Crystal & Space group & Case & Theory & Remark & Result \\
\hline
isolated Be⁰–Tc⁰ atom pair & - & lowest-lying state found, unrestricted orbitals & scalar-relativistic r2SCAN & - & net unpaired electron count at an internuclear distance of 0.35 Å 1; net unpaired electron count at an internuclear distance of 0.4 Å 1; net unpaired electron count at an internuclear distance of 0.45 Å 1; net unpaired electron count at an internuclear distance of 0.5 Å 1; net unpaired electron count at an internuclear distance of 0.6 Å 1; net unpaired electron count at an internuclear distance of 0.7 Å 1 \\
reduced-density amorphous InGaZnO$_4$ (ρ = 5.53 g cm⁻³) & - & In atom (neighbours O at 2.04, 2.05, 2.06, 2.15 and 2.62 Å; nearest metal In at 3.15 Å; 2.63 Å from the defect) at interstitial H (charge +1; as a hydroxyl; nearest metals Zn at 2.3 Å, Ga at 2.5 Å, In at 2.6 Å, Zn at 2.8 Å and In at 2.9 Å) & r2SCAN ΔSCF & not checked against measurements; a learned potential made the glass; without the cell's charged background, about 0.2 eV higher per unit of positive charge & ΔBE(In 3d) relative to the In mean in the defect-free film 0.63 eV \\
the gas-phase reaction COF2 → COF + F & - & - & ωB97M(2)//PBE0-D3(BJ) & - & BDE at 298 K 504.8 kJ/mol \\
hydrogen interstitial defect in amorphous In-Ga-Zn oxide of metal composition In:Ga:Zn = 2:2:1 & - & 168-atom supercell, sample 8, E$_F$ at the CBM, referenced to ½H$_2$ & HISS & a learned potential made the glass; not checked against measurements & min. E$_f$ over sites (charge state +1) -0.51 eV; formation energy at the energetically preferred site for net charge -1, taking only the hydride form for the -1 state 0.35 eV; formation energy at the energetically preferred site for a hydroxyl beside a pair of trapped electrons, net charge -1 0.13 eV \\
the aqueous oxidation of the Ge-H bond of GeF3-H by H2O2 & - & 3 further explicit waters, etchant at 1 mol/L, multistep oxidation & ωB97M-V/C-PCM//B3LYP-D4 & this method missed its lab check; the change with temperature is unreliable; probably too high, as this functional overestimates saddles with a long O-O bond; ωB97M-V's barriers for Ge and SiGe are far above those from measured etch rates & log10 of the Eyring rate constant per bond (s⁻¹) at 80 °C and 1 M etchant -4.0 \\
3-monolayer-thick MoSe$_2$ film stacked as AbA CaC AbA & - & stacking sequence read from the bottom up, capital letters denote anions & LDA & not checked against measurements & interplanar spacing across the van der Waals gap between layers 1 and 2 from the bottom 3.043 Å; interplanar spacing across the van der Waals gap between layers 2 and 3 from the bottom 3.043 Å \\
Si(100)-(2×1) with two H per dimer, one on each dimer atom & - & reaction Si-H* + HfI4 → Si-I* + HfHI3, cell footprint 1.18 nm², gas pressure set to 10 Pa & transition-state theory on rev-vdW-DF2//r2SCAN+rVV10 & not checked against measurements & E$_a$ for desorption of the gaseous product (Arrhenius, 250 °C) 0.70 eV; log10 of the desorption rate constant of the gaseous product in s⁻¹ at 250 °C 11.5 \\
anosovite-type tritantalum pentanitride & - & C interstitial, under the most favourable growth conditions for the dopant, Δμ_C = 0 eV relative to the elemental phase & r2SCAN with HSE06 band edges & a lower state may be missing; not checked against measurements & defect formation energy of the +4 charge state for E$_F$ at the valence band edge -3.72 eV; defect formation energy of the +2 charge state for E$_F$ at the valence band edge -0.23 eV; defect formation energy of the +1 charge state for E$_F$ at the valence band edge 1.78 eV; defect formation energy of the 0 charge state for E$_F$ at the valence band edge 3.47 eV; defect formation energy of the -1 charge state for E$_F$ at the valence band edge 5.31 eV; defect formation energy of the -2 charge state for E$_F$ at the valence band edge 6.98 eV \\
wurtzite gallium mononitride & No. 186 & Ga monovacancy neighboring a substitutional Al impurity at the Ga site, charge -1, spin 1, about C1 symmetry, nucleus: N with 3 Ga at 1.86 to 1.87 Å, 3.47 Å from the atom with the most spin & PBEsol on HSE06 geometries & - & isotropic hyperfine parameter A$_{iso}$ of ¹⁴N 5.56 MHz; dipolar hyperfine coupling T of ¹⁴N (A∥ = A$_{iso}$ + 2T) 3.99 MHz; ¹⁴N quadrupole coupling constant e²qQ/h -1.00 MHz; spin density integrated over the atom's Voronoi cell 0.181 electrons \\
the aqueous cleavage of the Si-H bond of SiH(SiH3)2-H (a cluster model of silicon) by water & - & 4 further explicit waters, in pure water, an alternative to the lowest path found, direct path with no adduct & r2SCAN-D4/SMD//B3LYP-D4 & this method missed its lab check & free energy of activation ΔG$_{act}$ (25 °C, max. rise from reactants or any prior minimum) 113.3 kJ/mol \\
gaseous Hf(SiH2Cl)Cl3 & - & - & ωB97X-D3(BJ) & - & net dipole moment 2.55 D \\
amorphous Al$_2$O$_3$ with 7.2×10¹⁴ OH/cm² & - & reaction O-H* + MoCp2H2 → O-MoH2(C5H5)* + CpH (MoCp2H2 = bis(cyclopentadienyl)dihydridomolybdenum) at a full inhibitor layer of acetylacetone (enol) (bound by Hacac + OH* → C5H7O2* + H2O; 3.6 per nm²), less one molecule per cell,, 1.11 nm² supercell & optB88-vdW//r2SCAN+rVV10 & not checked against measurements; an unconfirmed saddle; one patch of a glass that a learned potential made; the slab has a lower form & apparent barrier (transition state vs. separated reactants) 1.62 eV; activation barrier from the adsorbed state 2.45 eV; ΔE$_{TS}$, inhibited minus uninhibited surface, each at its best site 1.30 eV \\
unsupported 6-cation-layer HfO$_2$ (010) slab cleaved from the monoclinic P21/c phase & - & ε$_∥$ = -1.5% (biaxial), no surface passivation & HSE06 on r2SCAN+rVV10 geometries & not checked against measurements & surface energy per unit area (mean of both faces, relative to the equally strained crystal) 1.39 J m-2; energy above the unstrained bulk P21/c phase 390.5 meV per cation; bulk energy change from the unstrained monoclinic (P21/c) phase to the parent crystal at the slab's strain 21.8 meV per cation; magnitude of the vacuum-level step across the film 0.00 eV \\
F⁻ attack on a SiF$_3$-GeH$_3$ cluster representing SiGe with Si–Ge bond rupture in aqueous medium & - & 3 additional explicit H₂O, etchant at 1 mol L⁻¹, associative reaction path & ωB97M-V/SMD//B3LYP-D4 & this method missed its lab check; the change with temperature is unreliable; ωB97M-V's barriers for Ge and SiGe are far above those from measured etch rates & free energy of activation ΔG$_{act}$ (80 °C, max. rise from reactants or any prior minimum) 53.7 kJ/mol; log10 of the Eyring rate constant per bond (s⁻¹) at 80 °C and 1 M etchant 4.9 \\
β-trisilicon tetranitride & - & H interstitial, charge +1, atom: N with 1 H at 1.08 Å and 3 Si at 1.83 Å, 1.1 Å from the defect & HSE06 ΔSCF on r2SCAN geometries & such values missed their lab check & N 1s XPS chemical shift vs. the equivalent site in the defect-free crystal 2.27 eV; N 1s XPS chemical shift vs. the mean of all nitrogen sites in the defect-free crystal 1.97 eV \\
silanol-terminated SiO$_2$ (α-cristobalite, (101) face) with 4.9 single ≡Si–OH sites per nm² & - & C atom (in C2H5Cl3Mo; bonded to 3 H and C) of the adsorbed product of the step O-MoCl4* + BEt3 → O-MoEtCl3* + BEt2Cl (earlier: MoCl5 binds at O-H and loses Cl as HCl), coverage = 0.61/nm2 & HSE06 ΔSCF on r2SCAN+rVV10 geometries & not checked against measurements; the product may have lower forms & core-level C 1s binding-energy shift (relative to C bonded to 3 H and C in gaseous BEt3) 0.25 eV \\
CF$_4$ on an initially clean (110) surface of RuAl & - & non-dissociative adsorption, θ = 1.00 nm⁻² & rev-vdW-DF2 & the same calculation in r2SCAN+rVV10 missed its lab check & E$_{ad}$ (negative values indicate attraction to the surface) -0.15 eV \\
gas-phase negative ion formation via e⁻ + CF$_3$CH$_2$I → CH$_2$ICF$_2$ + F⁻ & - & parent molecule: 1,1,1-trifluoro-2-iodoethane & PBE0-D3(BJ)//ωB97X-D3(BJ) & not checked against measurements & thermochemical reaction threshold ΔE(0 K) 1.77 eV \\
layered hexagonal (held flat) Al0.67Sc0.33N with Mg on 8.33% of the cation sites and O on 8.33% of the anion sites & - & stress-free, one quasi-random Al28Sc16Mg4N44O4 cell & r2SCAN+rVV10 & not checked against measurements & unit-cell parameter a 3.441 Å; c-axis lattice parameter 4.307 Å \\
monoclinic ZrO2(010) between TiN(001) electrodes with 5.5 more O per nm² & - & model's 5 O atoms bonded to one Ti and one Zr in the monoclinic ZrO2(010) in a stack & PBEsol on r2SCAN geometries & atoms' shifts narrowly missed their lab check; one small model of the interface; the shift's zero is unsure by a few tenths of an eV & average initial-state O 1s XPS shift from the mean binding energy in the monoclinic ZrO$_2$(010) region 3–5.5 Å away from the metal -0.18 eV; minimum initial-state (IS) core-level shift ΔE$_{IS}$ of O 1s, with the mean binding energy 3 to 5.5 Å away from the metal in monoclinic ZrO$_2$(010) taken as zero -0.37 eV; maximum initial-state O 1s core-level shift relative to the mean line in monoclinic ZrO$_2$(010) at 3 to 5.5 Å from the metal -0.06 eV \\
bare Ru(0001) & - & reaction Ru(chd)(CO)3 → C9H7O3Ru* + H* (by C-H scission; Ru(chd)(CO)3 = tricarbonyl(1,3-cyclohexadiene)ruthenium) at a full inhibitor layer of (dimethylamino)trimethylsilane (bound by SiMe3(NMe2) → SiC5H14N* + ½ H2; 1.9 per nm²), 1.57 nm² cell & r2SCAN+rVV10 & the inhibitors move aside, over an unknown barrier & d(C–H) of the reacting pair at the TS 1.24 Å; d(H–Ru) of the reacting pair at the TS 1.74 Å; d(C–Ru) of the reacting pair at the TS 2.25 Å \\
the aqueous oxidation of the Ge-H bond of GeH(GeH3)F-H (a cluster model of germanium) by peracetic acid & - & 3 further explicit waters, etchant at 1 mol/L, multistep oxidation & r2SCAN-D4/SMD//B3LYP-D4 & this method missed its lab check & Gibbs free energy of the reactant complex relative to the separated reactants at 25 °C 23.0 kJ/mol; free energy of the adduct intermediate relative to the isolated reactants at 25 °C 23.1 kJ/mol; Gibbs energy of the second transition state relative to the separated reactants (Ge-O forms, H-O forms, Ge-H breaks and O-O breaks, 25 °C) 65.9 kJ/mol; relative Gibbs energy of the post-reaction complex (25 °C, separated reactants as zero) -354.8 kJ/mol \\
hexagonal cadmium monosulfide & - & substitutional Sb impurity at the S site & r2SCAN+rVV10 with HSE06 band edges & an unsure finite-size correction; may be too deep; this method missed its lab check & (3+/1+) level relative to the valence band maximum 0.40 eV; (3+/1+) level's depth below the conduction band minimum 1.83 eV \\
Pca2₁ ZrO$_2$ with 3.12% Ti on the cation sites & - & no applied stress, one quasirandom Zr$_{31}$TiO$_{64}$ supercell, single-domain homogeneous reversal by way of the T phase (P4_2/nmc) & LDA & the same calculation in r2SCAN+rVV10 missed its lab check; real films switch at far lower fields & intrinsic coercive field from the maximum slope of the switching path, forward 10.6 MV/cm; intrinsic coercive field from max. dE/dP along the path, backward switching 10.5 MV/cm \\